RPBE//r2SCAN+rVV10 run on amorphous AlOF, reaction Al(hfac)3* → Al vacancy + Al(hfac)3(g) at a top Al atom (originally bonded to 4 F and 2 O), in a rebuilt form of the surface, 1.39 nm² cell (remark: not checked against measurements; a state may be metastable; crowded by its periodic images; one site of one small amorphous model) finished: desorption energy of the etch product = -1.55 eV
ωB97M-V/SMD//B3LYP-D4 run on Si-Si dimer bond cleavage step of silicon etching by aqueous HF2⁻ (modeled at SiH-Si in a cage of nine Si atoms cut from Si(100) and capped with H), 3 additional explicit water molecules, 1 M etchant, associative mechanism (remark: this method missed its lab check; no saddle was found, so a constrained structure stands in for it) finished: Gibbs energy of the second transition state relative to the separated reactants (Si-Si breaks, 25 °C) = 69.8 kJ/mol
HSE06 on r2SCAN+rVV10 geometries run on zincblende AlN with 6.25% Zr and 2.08% charge-compensating vacancies on the cation sublattice, zero pressure, one Al44Zr3N48 SQS (remark: not checked against measurements) finished: energy relative to the wurtzite phase = 67.1 meV per formula unit
HSE06 ΔSCF run on Si(001)–SiO2 interface, O atom (bonded to 2 Si at 1.62 to 1.63 Å with an angle of 148°; 2.0 Å from the defect's centre; 0.7 Å into the Si from the interface) at a Si dangling bond (backed by two Si and one O) with added F (charge 0; 0.7 Å into the Si from the interface) in a stack (remark: atoms' shifts narrowly missed their lab check; one small model of the interface) finished: core-level O 1s binding-energy shift (relative to the same atom without the defect) = 0.16 eV
CCSD(T) with measured sublimation enthalpies and rev-vdW-DF2's formation energy of the solid run on reaction Ni(CH2CHCH2)Cp(g) + 2/3 Si3H8(g) → NiSi2(s) + 4 C2H2(g) + 11/3 H2(g) finished: reaction enthalpy at 298 K = 5.66 eV
harmonic transition-state theory on r2SCAN+rVV10//rev-vdW-DF2 run on the reaction cyclo[CCCH2CHCCHCHCH2]* + O* → cyclo[CCCH2CHCCCHCH2]* + OH* on Rh(211) (remark: the same calculation in rev-vdW-DF2 missed its lab check on barriers; the slab's lower magnetic state isn't used) finished: log10 of the forward rate constant in s⁻¹ (200 °C, per site at unit coverages) = 0.4, log10 of the forward rate constant in s⁻¹ (300 °C, per site at unit coverages) = 2.6, log10 of the forward rate constant in s⁻¹ (400 °C, per site at unit coverages) = 4.2, log10 of the backward rate constant in s⁻¹ (300 °C, per site at unit coverages) = -1.8
DFT-r2SCAN run on α-Al2O3 (space group R-3c), interstitial Ar (remark: the spin is unsure; a lower state may be missing; the guest may have taken a host atom's site) finished: unpaired electrons (charge +2) = 0.0
transition-state theory on HSE06-D3(BJ)//r2SCAN+rVV10 run on otherwise clean Si0.5Ge0.5(001)-2×1, strained to the lattice of Si (−2.0%), reaction SiCl3* → SiCl2* + Cl* (decomposition of an adsorbed fragment; the group's Cl moves to a surface Si atom that is two bonds from its site, and its Si atom bonds to a surface Ge atom that is two bonds from its site) at the two atoms of one dimer (Si-SiCl3 and Si-Cl), 2.36 nm² cell (remark: r2SCAN+rVV10 missed its lab check on barriers; a state with two lone dangling bonds may have a lower, spin-polarized form; one random arrangement of the alloy; the reference surface relaxed to a lower form) finished: log10 of the rate constant of crossing the barrier in s⁻¹ (400 °C) = 7.7, log10 of the rate constant of crossing the barrier in s⁻¹ (600 °C) = 9.0, log10 of the rate constant of crossing the barrier in s⁻¹ (800 °C) = 9.8, log10 of the rate constant of crossing the barrier in s⁻¹ (1000 °C) = 10.3
DFT (LDA) run on perovskite BaTiO3, (001) film at +3% biaxial strain, space group Amm2 (remark: not checked against measurements) finished: strain energy relative to the stress-free cell = 57.2 meV per formula unit, mean in-plane stress (positive if tensile) = 4.7 GPa
B3LYP-D4/C-PCM run on intermediate in the aqueous cleavage of the Ge-Ge bond of Ge(GeH3)(OH)2-GeH3 (a cluster model of germanium) by two HF, 3 further explicit waters, etchant at 1 mol/L, its parts already together, associative path; at this point: adduct finished: Ge-Ge distance (bond to the leaving group) = 2.444 Å, Ge-F distance (new bond) = 1.965 Å, angle between the new bond and the bond to the leaving group = 91 degrees
r2SCAN-D4/SMD//B3LYP-D4 run on aqueous reaction H2O + H14Si9 (SMILES [SiH2]1[SiH]2[SiH2][SiH]3[SiH2][SiH]1[SiH2][SiH]3[SiH2]2) → H16OSi9 (SMILES O[SiH]1[SiH2][SiH]2[SiH2][SiH]([SiH3])[SiH2][SiH]1[SiH2]2), undissociated species, c = 1 mol/L, pure H2O as implicit solvent only (remark: checked against only a few measurements) finished: Gibbs energy of reaction at 25 °C = -33.9 kJ/mol
HSE06//r2SCAN+rVV10 run on Si(111), with one Cl on each top Si atom, after adsorbing 3.5 Cl per nm², removal of one surface atom as SiCl2(g), 1.15 nm² cell (remark: not checked against measurements; a rebuilt layer, which a real surface needn't reach; an upper bound) finished: removal energy (at the easiest site found, with any ligands taken from the surface) = 1.39 eV